Relaxed structures from a DFT study of the reaction O-H* + Sn(tBu)(NMe2)3 → O-Sn(tBu)(NMe2)2* + HNMe2 (first ligand exchange) on amorphous InGaZnO4 with 6.9 OH per nm²

They can include metastable forms, forms that only their symmetry keeps from distorting, and reference structures, such as a clean host or a free molecule. Many lattices were held, and may come from another functional. Learned potentials proposed many of the starting structures, and made any amorphous part.

A slab (10 C, 12 Ga, 41 H, 12 In, 3 N, 55 O, 1 Sn and 12 Zn atoms), relaxed in r2SCAN+rVV10 with the first 49 atoms held:
146
Lattice="10.829 0 0 0.3179 10.7511 0 0 0 30" pbc="T T F"
H 6.159 1.301 6.038
H 9.985 6.903 6
O 6.706 1.677 6.732
H 1.831 8.44 6.737
O 10.09 6.826 6.95
O 8.868 9.608 7.05
H 6.772 5.285 7.134
O 2.513 8.651 7.381
H 3.297 10.146 7.561
Zn 3.717 7.121 7.902
Zn 6.086 3.032 8.03
O 6.423 4.947 7.963
O 2.601 5.678 8.016
In 7.698 0.346 8.124
Zn 0.766 6.134 8.088
Ga 9.493 8.29 8.071
O 3.888 10.652 8.162
O 5.386 7.717 8.442
O 4.489 2.702 9.114
O 0.259 7.92 9.051
O 1.716 3.176 9.243
Zn 1.709 9.127 9.236
Ga 4.83 9.322 9.173
O 7.258 2.042 9.269
In 2.622 1.39 9.402
H 9.552 5.044 9.396
O 10.501 5.272 9.447
O 6.345 10.305 9.376
O 8.415 7.617 9.45
In 3.377 4.463 9.578
In 6.727 6.307 9.645
O 9.246 10.389 9.787
O 0.994 0.127 9.881
O 3.435 8.629 10.243
In 5.629 1.426 10.6
O 8.09 4.944 10.619
O 4.987 5.459 10.582
Ga 10.218 0.599 10.681
O 9.913 2.411 10.734
Zn 8.079 2.971 10.749
In 10.23 7.105 10.838
In 7.68 9.351 10.783
In 0.573 3.853 10.89
O 3.678 0.929 11.12
O 2.184 5.177 11.183
Zn 4.381 7.154 11.381
O 6.287 7.765 11.385
O 6.467 2.804 11.964
Zn 2.419 8.977 11.968
O 0.559 8.512 11.885
O 6.58 0.068 11.977
O 1.534 2.367 12.142
O 10.405 5.54 12.221
Zn 5.67 4.569 12.287
Ga 8.678 4.973 12.447
O 9.964 0.358 12.539
O 8.763 8.313 12.485
Ga 2.896 1.191 12.872
O 3.31 7.32 12.912
Ga 7.097 7.535 13.072
Ga 10.283 9.349 13.104
O 7.176 5.708 13.231
O 8.915 3.319 13.253
In 2.303 5.426 13.282
O 3.042 10.103 13.333
In 10.762 2.201 13.504
In 6.572 1.268 13.599
O 4.24 4.567 13.617
O 4.464 1.614 13.886
O 6.02 8.419 14.247
Zn 4.107 8.62 14.165
O 1.647 1.343 14.485
O 0.986 4.072 14.558
Ga 4.715 3.221 14.76
O 1.373 6.583 14.874
O 10.818 9.608 14.862
O 6.598 2.952 14.991
O 7.788 10.744 15.024
Ga 8.395 3.396 15.074
Zn 1.923 10.301 15.219
H 1.891 7.288 15.319
O 9.717 2.127 15.485
O 9.113 4.993 15.635
Ga 6.955 9.216 15.643
Zn 9.247 0.309 15.735
H 4.427 6.051 15.738
Ga 0.24 5.35 15.793
O 2.948 8.702 15.771
O 8.309 7.99 15.884
In 1.651 2.58 16.134
H 6.005 5.332 16.089
O 3.695 3.215 16.311
Zn 10.301 8.469 16.342
C 5.193 5.93 16.517
H 3.516 8.862 16.541
Ga 8.594 6.392 16.753
H 5.577 6.924 16.773
H 3.961 4.012 16.948
O 10.433 6.706 17.03
O 5.697 9.448 16.951
O 1.515 0.686 17.06
H 7.244 1.338 17.094
O 0.906 4.217 17.246
H 5.616 10.375 17.201
H 2.777 6.292 17.447
O 10.061 10.141 17.411
H 0.705 0.459 17.545
H 5.637 1.841 17.591
N 4.598 5.253 17.673
C 6.678 1.779 17.928
H 9.213 2.578 18.007
H 0.279 4.116 17.97
O 7.474 6.015 18.118
H 9.389 10.099 18.097
N 7.19 3.101 18.238
C 3.537 6.109 18.217
H 3.919 7.088 18.543
H 6.737 1.069 18.774
H 3.672 1.953 18.805
C 8.543 3.021 18.763
H 2.712 3.421 19.018
H 8.916 4.021 19.009
H 7.8 6.11 19.042
Sn 5.885 4.429 19.142
H 3.037 5.625 19.057
C 3.3 2.664 19.547
H 8.625 2.393 19.67
H 5.967 7.405 19.959
H 2.61 2.111 20.202
H 5.597 1.438 20.421
C 4.411 3.28 20.39
N 6.904 5.623 20.568
C 6.26 6.894 20.881
H 3.209 5.018 21.005
C 5.175 2.17 21.112
C 3.802 4.209 21.44
H 6.968 7.547 21.413
H 7.908 4.033 21.51
H 5.369 6.796 21.523
H 5.984 2.556 21.738
H 4.484 1.627 21.775
C 7.416 4.977 21.763
H 3.129 3.627 22.088
H 4.56 4.66 22.085
H 8.168 5.624 22.238
H 6.648 4.766 22.527

A slab (10 C, 12 Ga, 41 H, 12 In, 3 N, 55 O, 1 Sn and 12 Zn atoms), relaxed in r2SCAN+rVV10 with the first 49 atoms held:
146
Lattice="10.829 0 0 0.3179 10.7511 0 0 0 30" pbc="T T F"
H 6.159 1.301 6.038
H 9.985 6.903 6
O 6.706 1.677 6.732
H 1.831 8.44 6.737
O 10.09 6.826 6.95
O 8.868 9.608 7.05
H 6.772 5.285 7.134
O 2.513 8.651 7.381
H 3.297 10.146 7.561
Zn 3.717 7.121 7.902
Zn 6.086 3.032 8.03
O 6.423 4.947 7.963
O 2.601 5.678 8.016
In 7.698 0.346 8.124
Zn 0.766 6.134 8.088
Ga 9.493 8.29 8.071
O 3.888 10.652 8.162
O 5.386 7.717 8.442
O 4.489 2.702 9.114
O 0.259 7.92 9.051
O 1.716 3.176 9.243
Zn 1.709 9.127 9.236
Ga 4.83 9.322 9.173
O 7.258 2.042 9.269
In 2.622 1.39 9.402
H 9.552 5.044 9.396
O 10.501 5.272 9.447
O 6.345 10.305 9.376
O 8.415 7.617 9.45
In 3.377 4.463 9.578
In 6.727 6.307 9.645
O 9.246 10.389 9.787
O 0.994 0.127 9.881
O 3.435 8.629 10.243
In 5.629 1.426 10.6
O 8.09 4.944 10.619
O 4.987 5.459 10.582
Ga 10.218 0.599 10.681
O 9.913 2.411 10.734
Zn 8.079 2.971 10.749
In 10.23 7.105 10.838
In 7.68 9.351 10.783
In 0.573 3.853 10.89
O 3.678 0.929 11.12
O 2.184 5.177 11.183
Zn 4.381 7.154 11.381
O 6.287 7.765 11.385
O 6.467 2.804 11.964
Zn 2.419 8.977 11.968
O 0.566 8.506 11.884
O 6.61 0.084 11.973
O 1.524 2.367 12.142
O 10.378 5.507 12.215
Zn 5.669 4.573 12.291
O 9.97 0.363 12.542
Ga 8.666 4.904 12.498
O 8.779 8.309 12.482
Ga 2.901 1.191 12.867
O 3.344 7.323 12.927
Ga 7.118 7.521 13.05
Ga 10.294 9.355 13.102
O 7.164 5.702 13.227
In 2.312 5.425 13.269
O 3.052 10.098 13.329
O 8.871 3.293 13.409
In 10.749 2.234 13.514
In 6.679 1.329 13.57
O 4.223 4.529 13.607
O 4.506 1.555 13.845
Zn 4.162 8.647 14.145
O 6.082 8.436 14.239
O 1.661 1.353 14.474
O 1 4.087 14.552
Ga 4.7 3.156 14.716
O 1.341 6.635 14.782
O 10.861 9.616 14.853
O 7.586 0.028 14.971
O 6.576 2.978 14.971
H 1.884 7.313 15.237
Zn 1.964 10.31 15.197
Ga 8.387 3.378 15.359
O 9.837 2.147 15.562
H 4.509 6.236 15.55
Ga 7.04 9.274 15.593
Zn 9.349 0.321 15.725
O 9.148 5.058 15.669
H 6.117 5.53 15.65
Ga 0.27 5.396 15.759
O 2.979 8.702 15.752
O 8.361 8.074 16.019
In 1.604 2.58 16.131
C 5.345 6.047 16.235
O 3.707 3.101 16.292
Zn 10.392 8.514 16.373
H 3.514 8.845 16.546
H 5.735 7.018 16.568
H 4.025 3.922 16.81
Ga 8.701 6.459 16.844
H 5.447 10.545 16.797
O 5.742 9.628 16.851
O 10.552 6.756 17.035
O 1.548 0.687 17.066
H 7.501 1.022 17.234
H 5.993 1.932 17.206
O 1.065 4.325 17.187
N 4.88 5.233 17.368
H 3.071 6.298 17.441
O 10.145 10.183 17.438
H 0.743 0.431 17.545
N 7.71 3.117 17.565
C 6.962 1.85 17.704
H 9.64 2.314 17.878
H 0.717 4.457 18.072
C 3.888 6.024 18.12
H 9.462 10.081 18.109
C 8.957 3.022 18.358
H 9.436 4.003 18.398
O 7.788 6.117 18.354
Sn 6.526 4.641 18.515
H 4.314 6.946 18.543
H 5.908 8.881 18.668
H 6.808 1.584 18.761
H 3.452 5.431 18.927
H 8.769 2.68 19.383
H 7.86 8.13 19.739
N 5.881 8.788 19.684
H 4.05 9.809 19.69
H 5.128 0.105 20.033
H 7.688 9.9 19.989
H 4.841 2.37 20.128
H 3.848 3.833 20.128
C 7.235 8.905 20.189
C 5.023 9.844 20.188
C 4.696 3.341 20.611
C 5.961 4.193 20.596
H 4.945 6.14 20.762
H 7.244 2.452 20.94
H 6.633 6.166 21.248
C 7.081 3.461 21.328
H 8.028 4.007 21.299
C 5.727 5.554 21.25
H 7.244 8.769 21.277
H 4.863 9.721 21.266
H 4.41 3.146 21.654
H 5.428 5.394 22.296
H 6.794 3.357 22.385

A slab (10 C, 12 Ga, 41 H, 12 In, 3 N, 55 O, 1 Sn and 12 Zn atoms), relaxed in r2SCAN+rVV10 with the first 49 atoms held:
146
Lattice="10.829 0 0 0.3179 10.7511 0 0 0 30" pbc="T T F"
H 6.159 1.301 6.038
H 9.985 6.903 6
O 6.706 1.677 6.732
H 1.831 8.44 6.737
O 10.09 6.826 6.95
O 8.868 9.608 7.05
H 6.772 5.285 7.134
O 2.513 8.651 7.381
H 3.297 10.146 7.561
Zn 3.717 7.121 7.902
Zn 6.086 3.032 8.03
O 6.423 4.947 7.963
O 2.601 5.678 8.016
In 7.698 0.346 8.124
Zn 0.766 6.134 8.088
Ga 9.493 8.29 8.071
O 3.888 10.652 8.162
O 5.386 7.717 8.442
O 4.489 2.702 9.114
O 0.259 7.92 9.051
O 1.716 3.176 9.243
Zn 1.709 9.127 9.236
Ga 4.83 9.322 9.173
O 7.258 2.042 9.269
In 2.622 1.39 9.402
H 9.552 5.044 9.396
O 10.501 5.272 9.447
O 6.345 10.305 9.376
O 8.415 7.617 9.45
In 3.377 4.463 9.578
In 6.727 6.307 9.645
O 9.246 10.389 9.787
O 0.994 0.127 9.881
O 3.435 8.629 10.243
In 5.629 1.426 10.6
O 8.09 4.944 10.619
O 4.987 5.459 10.582
Ga 10.218 0.599 10.681
O 9.913 2.411 10.734
Zn 8.079 2.971 10.749
In 10.23 7.105 10.838
In 7.68 9.351 10.783
In 0.573 3.853 10.89
O 3.678 0.929 11.12
O 2.184 5.177 11.183
Zn 4.381 7.154 11.381
O 6.287 7.765 11.385
O 6.467 2.804 11.964
Zn 2.419 8.977 11.968
O 0.557 8.513 11.881
O 6.574 0.06 11.982
O 1.527 2.371 12.149
O 10.417 5.554 12.224
Zn 5.688 4.571 12.276
Ga 8.687 4.994 12.435
O 9.965 0.352 12.538
O 8.755 8.32 12.492
Ga 2.882 1.193 12.864
O 3.294 7.329 12.903
Ga 7.089 7.546 13.081
Ga 10.286 9.345 13.104
O 8.942 3.341 13.219
O 7.192 5.717 13.244
In 2.3 5.438 13.293
O 3.018 10.115 13.324
In 10.763 2.184 13.516
In 6.524 1.202 13.635
O 4.28 4.644 13.638
O 4.443 1.649 13.858
O 5.983 8.404 14.25
Zn 4.076 8.631 14.156
O 1.653 1.349 14.5
O 0.987 4.074 14.578
Ga 4.747 3.253 14.72
O 1.383 6.572 14.901
O 10.777 9.587 14.873
O 6.604 2.913 14.976
Ga 8.396 3.365 15.013
O 7.656 10.702 15.136
Zn 1.871 10.317 15.239
H 1.885 7.28 15.349
O 9.663 2.051 15.429
Zn 9.152 0.263 15.746
Ga 6.873 9.135 15.721
O 9.126 4.864 15.752
Ga 0.224 5.346 15.832
O 2.978 8.789 15.791
O 8.239 7.913 15.93
In 1.712 2.61 16.128
H 5.931 5.726 16.132
O 3.733 3.314 16.263
Zn 10.195 8.413 16.317
H 3.589 9.044 16.504
Ga 8.401 6.264 16.772
O 6.555 5.569 16.852
O 10.352 6.67 16.999
O 1.505 0.734 17.09
H 4.333 3.501 17.1
O 5.679 9.277 17.089
O 0.94 4.207 17.287
H 3.495 5.706 17.279
H 5.439 8.386 17.426
O 9.994 10.101 17.412
H 0.673 0.541 17.549
H 5.954 1.746 17.537
H 7.109 3.08 17.567
H 2.707 7.241 17.655
H 0.258 4.027 17.942
C 6.313 2.594 18.137
C 3.326 6.439 18.074
H 9.303 10.054 18.08
N 5.219 3.544 18.384
H 3.839 1.985 18.627
N 4.596 6.988 18.563
H 7.504 8.234 18.722
N 8.084 6.196 18.783
H 2.73 5.95 18.864
Sn 5.962 5.475 18.982
H 9.242 7.945 19.006
H 6.735 2.186 19.069
H 8.973 4.312 19.136
H 10.094 5.705 19.148
H 3.814 8.862 19.075
C 4.174 2.88 19.171
C 8.228 7.595 19.241
H 3.31 3.541 19.286
C 9.096 5.358 19.444
C 4.345 8.028 19.555
H 5.285 8.432 19.941
H 4.503 2.544 20.162
H 8.077 7.689 20.319
H 3.726 7.698 20.404
H 9.015 5.405 20.534
H 6.177 3.011 21.146
H 3.925 4.325 21.226
C 5.95 5.189 21.253
H 7.7 3.871 21.373
H 3.958 6.07 21.485
C 6.636 3.877 21.624
C 4.485 5.136 21.688
H 6.196 7.308 21.77
H 7.698 6.369 21.856
C 6.619 6.329 22.014
H 6.559 3.724 22.712
H 4.447 4.975 22.777
H 6.463 6.171 23.093

A slab (10 C, 12 Ga, 41 H, 12 In, 3 N, 55 O, 1 Sn and 12 Zn atoms), relaxed in r2SCAN+rVV10 with the first 49 atoms held:
146
Lattice="10.829 0 0 0.3179 10.7511 0 0 0 30" pbc="T T F"
H 6.159 1.301 6.038
H 9.985 6.903 6
O 6.706 1.677 6.732
H 1.831 8.44 6.737
O 10.09 6.826 6.95
O 8.868 9.608 7.05
H 6.772 5.285 7.134
O 2.513 8.651 7.381
H 3.297 10.146 7.561
Zn 3.717 7.121 7.902
Zn 6.086 3.032 8.03
O 6.423 4.947 7.963
O 2.601 5.678 8.016
In 7.698 0.346 8.124
Zn 0.766 6.134 8.088
Ga 9.493 8.29 8.071
O 3.888 10.652 8.162
O 5.386 7.717 8.442
O 4.489 2.702 9.114
O 0.259 7.92 9.051
O 1.716 3.176 9.243
Zn 1.709 9.127 9.236
Ga 4.83 9.322 9.173
O 7.258 2.042 9.269
In 2.622 1.39 9.402
H 9.552 5.044 9.396
O 10.501 5.272 9.447
O 6.345 10.305 9.376
O 8.415 7.617 9.45
In 3.377 4.463 9.578
In 6.727 6.307 9.645
O 9.246 10.389 9.787
O 0.994 0.127 9.881
O 3.435 8.629 10.243
In 5.629 1.426 10.6
O 8.09 4.944 10.619
O 4.987 5.459 10.582
Ga 10.218 0.599 10.681
O 9.913 2.411 10.734
Zn 8.079 2.971 10.749
In 10.23 7.105 10.838
In 7.68 9.351 10.783
In 0.573 3.853 10.89
O 3.678 0.929 11.12
O 2.184 5.177 11.183
Zn 4.381 7.154 11.381
O 6.287 7.765 11.385
O 6.467 2.804 11.964
Zn 2.419 8.977 11.968
O 0.556 8.514 11.888
O 6.583 0.068 11.983
O 1.534 2.36 12.134
O 10.408 5.548 12.22
Zn 5.666 4.564 12.289
Ga 8.678 4.992 12.435
O 9.958 0.352 12.536
O 8.755 8.313 12.497
Ga 2.893 1.187 12.873
O 3.31 7.319 12.91
Ga 7.085 7.538 13.074
Ga 10.28 9.347 13.112
O 8.92 3.327 13.21
O 7.174 5.71 13.23
In 2.3 5.426 13.28
O 3.043 10.101 13.331
In 10.763 2.185 13.492
In 6.553 1.255 13.616
O 4.24 4.572 13.621
O 4.46 1.623 13.887
Zn 4.094 8.618 14.173
O 6.013 8.405 14.265
O 1.645 1.333 14.48
O 0.974 4.065 14.544
Ga 4.703 3.227 14.77
O 1.342 6.589 14.839
O 10.774 9.612 14.878
O 6.6 2.958 15.02
Ga 8.405 3.399 15.011
O 7.407 0.001 15.091
Zn 1.889 10.297 15.232
H 1.861 7.288 15.296
O 9.696 2.113 15.439
O 9.088 5 15.616
Ga 6.898 9.213 15.69
Zn 9.191 0.32 15.774
Ga 0.223 5.351 15.767
H 4.422 6.054 15.776
O 2.909 8.689 15.761
O 8.251 8.012 16.042
In 1.652 2.577 16.125
H 5.969 5.28 16.152
O 3.684 3.221 16.314
Zn 10.273 8.479 16.372
H 3.482 8.847 16.528
C 5.164 5.893 16.571
Ga 8.591 6.367 16.791
H 5.571 6.872 16.85
O 5.571 9.411 16.935
H 3.947 4.034 16.973
O 10.43 6.703 17.011
O 1.492 0.685 17.052
H 6.274 2.001 17.204
O 0.883 4.216 17.197
H 5.512 10.317 17.256
H 2.682 6.216 17.395
O 10.052 10.157 17.436
H 0.69 0.469 17.552
H 8.41 3.404 17.61
N 4.515 5.218 17.701
H 0.431 4.237 18.045
H 9.401 10.091 18.142
O 7.589 5.792 18.189
C 3.43 6.087 18.187
H 6.846 0.733 18.303
C 6.302 1.692 18.253
H 3.806 7.084 18.456
H 5.276 1.504 18.592
H 8.974 2.023 18.557
C 8.417 2.972 18.612
H 2.984 3.12 18.749
H 7.285 6.49 18.802
C 7.019 2.706 19.141
H 2.943 5.639 19.054
H 8.977 3.659 19.254
Sn 5.718 4.493 19.295
C 3.039 3.003 19.834
H 3.161 1.923 20.042
H 2.055 3.292 20.248
N 4.096 3.813 20.388
N 6.288 6.084 20.506
H 7.703 1.245 20.567
C 7.098 2.164 20.568
H 8.273 5.416 20.725
H 4.323 6.82 20.707
H 6.111 1.91 20.962
C 5.271 6.814 21.246
H 7.575 2.867 21.259
C 7.499 5.931 21.3
H 5.588 7.857 21.387
H 7.896 6.918 21.58
C 4.203 3.655 21.818
H 4.28 2.595 22.127
H 5.087 4.17 22.206
H 7.336 5.374 22.24
H 5.081 6.393 22.247
H 3.324 4.072 22.339

A slab (10 C, 12 Ga, 41 H, 12 In, 3 N, 55 O, 1 Sn and 12 Zn atoms), relaxed in r2SCAN+rVV10 with the first 49 atoms held:
146
Lattice="10.829 0 0 0.3179 10.7511 0 0 0 30" pbc="T T F"
H 6.159 1.301 6.038
H 9.985 6.903 6
O 6.706 1.677 6.732
H 1.831 8.44 6.737
O 10.09 6.826 6.95
O 8.868 9.608 7.05
H 6.772 5.285 7.134
O 2.513 8.651 7.381
H 3.297 10.146 7.561
Zn 3.717 7.121 7.902
Zn 6.086 3.032 8.03
O 6.423 4.947 7.963
O 2.601 5.678 8.016
In 7.698 0.346 8.124
Zn 0.766 6.134 8.088
Ga 9.493 8.29 8.071
O 3.888 10.652 8.162
O 5.386 7.717 8.442
O 4.489 2.702 9.114
O 0.259 7.92 9.051
O 1.716 3.176 9.243
Zn 1.709 9.127 9.236
Ga 4.83 9.322 9.173
O 7.258 2.042 9.269
In 2.622 1.39 9.402
H 9.552 5.044 9.396
O 10.501 5.272 9.447
O 6.345 10.305 9.376
O 8.415 7.617 9.45
In 3.377 4.463 9.578
In 6.727 6.307 9.645
O 9.246 10.389 9.787
O 0.994 0.127 9.881
O 3.435 8.629 10.243
In 5.629 1.426 10.6
O 8.09 4.944 10.619
O 4.987 5.459 10.582
Ga 10.218 0.599 10.681
O 9.913 2.411 10.734
Zn 8.079 2.971 10.749
In 10.23 7.105 10.838
In 7.68 9.351 10.783
In 0.573 3.853 10.89
O 3.678 0.929 11.12
O 2.184 5.177 11.183
Zn 4.381 7.154 11.381
O 6.287 7.765 11.385
O 6.467 2.804 11.964
Zn 2.419 8.977 11.968
O 0.557 8.512 11.89
O 6.582 0.066 11.988
O 1.532 2.36 12.13
O 10.406 5.554 12.222
Zn 5.66 4.555 12.3
Ga 8.677 4.994 12.435
O 9.964 0.354 12.536
O 8.755 8.317 12.499
Ga 2.891 1.19 12.871
O 3.312 7.318 12.912
Ga 7.087 7.539 13.071
Ga 10.282 9.352 13.108
O 8.917 3.328 13.203
O 7.175 5.713 13.235
In 2.318 5.408 13.28
O 3.046 10.1 13.329
In 10.767 2.192 13.505
In 6.542 1.265 13.616
O 4.247 4.563 13.633
O 4.456 1.625 13.881
Zn 4.101 8.626 14.157
O 6.018 8.394 14.279
O 1.644 1.332 14.476
O 0.959 4.045 14.522
Ga 4.669 3.216 14.816
O 1.432 6.519 14.909
O 10.786 9.601 14.875
O 6.59 2.964 15.024
Ga 8.391 3.386 15.001
O 7.407 0.005 15.091
Zn 1.897 10.303 15.232
H 1.9 7.275 15.325
O 9.672 2.103 15.429
O 9.087 4.989 15.604
H 4.427 6.169 15.739
Ga 6.916 9.216 15.686
Zn 9.199 0.314 15.773
Ga 0.234 5.301 15.77
O 2.939 8.702 15.77
O 8.268 8.012 16.047
In 1.77 2.585 16.119
H 5.985 5.406 16.09
O 3.714 3.265 16.358
Zn 10.293 8.474 16.371
C 5.191 6.027 16.511
H 3.515 8.889 16.527
Ga 8.623 6.359 16.759
H 5.587 6.998 16.807
O 1.544 0.68 17.047
O 10.457 6.689 17
O 5.634 9.396 16.988
H 6.388 2.12 17.227
O 0.724 4.094 17.207
H 4.139 4.464 17.244
H 5.522 10.318 17.245
H 2.735 6.366 17.385
O 10.06 10.146 17.435
H 0.74 0.497 17.554
H 8.545 3.5 17.641
N 4.569 5.356 17.675
H 1.067 4.496 18.011
H 9.401 10.079 18.133
O 7.55 5.901 18.177
C 3.467 6.204 18.183
H 6.967 0.853 18.322
C 6.419 1.809 18.276
H 3.864 7.176 18.489
H 5.394 1.616 18.611
H 9.106 2.161 18.631
H 3.231 3.085 18.624
C 8.534 3.1 18.657
H 7.261 6.692 18.664
H 3 5.718 19.041
C 7.134 2.821 19.167
H 9.081 3.808 19.286
Sn 5.848 4.613 19.323
C 3.164 3.071 19.716
H 3.268 2.015 20.024
H 2.14 3.374 20.004
N 4.157 3.931 20.313
N 6.248 6.23 20.527
H 7.767 1.367 20.62
C 7.185 2.3 20.603
H 8.311 5.807 20.636
H 4.217 6.666 20.875
H 6.189 2.075 20.993
C 7.527 6.299 21.217
H 7.676 3.002 21.286
C 5.202 6.89 21.286
H 5.345 7.981 21.265
H 7.83 7.347 21.364
C 4.179 3.811 21.752
H 4.263 2.76 22.086
H 3.259 4.215 22.208
H 5.023 4.358 22.181
H 7.493 5.833 22.218
H 5.192 6.583 22.345

A slab (10 C, 12 Ga, 41 H, 12 In, 3 N, 55 O, 1 Sn and 12 Zn atoms), relaxed in r2SCAN+rVV10 with the first 49 atoms held:
146
Lattice="10.829 0 0 0.3179 10.7511 0 0 0 30" pbc="T T F"
H 6.159 1.301 6.038
H 9.985 6.903 6
O 6.706 1.677 6.732
H 1.832 8.44 6.737
O 10.09 6.826 6.95
O 8.868 9.608 7.05
H 6.772 5.285 7.134
O 2.513 8.651 7.381
H 3.297 10.146 7.561
Zn 3.717 7.121 7.902
Zn 6.086 3.032 8.03
O 6.423 4.947 7.963
O 2.601 5.678 8.016
In 7.698 0.346 8.124
Zn 0.766 6.134 8.088
Ga 9.493 8.29 8.071
O 3.888 10.652 8.162
O 5.386 7.717 8.442
O 4.489 2.702 9.114
O 0.259 7.92 9.051
O 1.716 3.176 9.243
Zn 1.709 9.127 9.236
Ga 4.83 9.322 9.173
O 7.258 2.042 9.269
In 2.622 1.39 9.402
H 9.552 5.044 9.396
O 10.501 5.272 9.447
O 8.415 7.617 9.45
O 6.345 10.305 9.376
In 3.377 4.463 9.578
In 6.727 6.307 9.645
O 9.246 10.39 9.787
O 0.994 0.127 9.881
O 3.435 8.628 10.243
In 5.629 1.426 10.6
O 8.09 4.944 10.619
O 4.987 5.459 10.582
Ga 10.218 0.599 10.681
O 9.913 2.411 10.734
Zn 8.079 2.971 10.749
In 10.23 7.105 10.838
In 7.68 9.351 10.783
In 0.573 3.853 10.89
O 3.678 0.929 11.12
O 2.184 5.177 11.183
Zn 4.381 7.154 11.381
O 6.286 7.765 11.385
O 6.467 2.804 11.964
Zn 2.419 8.978 11.968
O 0.565 8.51 11.879
O 6.588 0.071 11.986
O 1.534 2.352 12.122
O 10.406 5.543 12.22
Zn 5.665 4.569 12.291
Ga 8.678 4.981 12.44
O 9.946 0.354 12.531
O 8.767 8.317 12.455
Ga 2.895 1.195 12.868
O 3.29 7.316 12.904
Ga 7.114 7.539 13.087
Ga 10.283 9.344 13.088
O 8.906 3.309 13.217
O 7.178 5.709 13.232
In 2.282 5.425 13.289
O 3.044 10.104 13.335
In 10.757 2.187 13.474
In 6.543 1.254 13.616
O 4.246 4.604 13.644
O 4.457 1.645 13.872
O 6 8.461 14.216
Zn 4.094 8.604 14.152
O 1.642 1.343 14.472
O 0.944 4.063 14.52
Ga 4.719 3.248 14.767
O 10.827 9.632 14.834
O 1.347 6.567 14.893
O 6.597 2.937 15.036
Ga 8.404 3.363 15.027
O 7.385 0.036 15.139
Zn 1.921 10.306 15.202
H 1.879 7.27 15.323
O 9.718 2.09 15.45
O 8.398 7.917 15.516
Ga 7.019 9.145 15.603
Zn 9.214 0.293 15.747
O 9.123 4.919 15.651
Ga 0.231 5.31 15.834
O 2.939 8.7 15.765
In 1.589 2.585 16.109
Zn 10.326 8.412 16.229
O 3.648 3.226 16.274
Ga 8.522 6.399 16.597
H 3.45 8.799 16.579
O 10.354 6.698 17.003
O 1.493 0.678 17.064
H 3.086 6.409 17.051
O 6.013 8.975 17.132
H 4.114 3.118 17.189
O 0.878 4.183 17.263
O 10.028 10.048 17.368
H 0.657 0.44 17.496
H 4.94 0.95 17.545
H 6.601 2.694 17.532
H 4.47 5.41 17.509
O 7.15 6.215 17.747
H 6.651 7.049 17.737
H 6.04 9.759 17.688
H 1.619 4.57 17.831
C 3.676 6.048 17.903
H 9.397 9.967 18.088
H 4.15 6.923 18.374
C 4.569 1.312 18.517
C 6.22 3.066 18.494
H 6.396 4.145 18.526
H 3.505 1.064 18.554
N 4.787 2.757 18.586
H 1.266 6.744 18.74
N 2.808 5.313 18.829
H 5.099 0.764 19.313
H 6.798 2.586 19.297
H 1.393 1.717 19.444
C 1.872 6.225 19.495
H 0.607 3.251 19.828
Sn 3.741 3.889 20.01
H 1.177 5.664 20.125
H 2.376 6.982 20.116
H 6.327 6.246 20.229
C 1.095 2.376 20.267
H 4.663 6.77 20.567
H 3.277 0.809 20.937
H 0.342 1.837 20.86
C 5.499 6.183 20.955
C 2.271 2.744 21.167
H 7.071 4.044 21.231
N 5.081 4.82 21.231
C 2.93 1.483 21.723
C 6.144 4.037 21.829
H 5.831 6.664 21.888
H 5.841 2.992 21.957
H 1.285 4.521 21.988
H 2.192 0.93 22.324
C 1.813 3.626 22.327
H 3.773 1.714 22.381
H 6.397 4.43 22.825
H 1.116 3.054 22.957
H 2.65 3.946 22.954
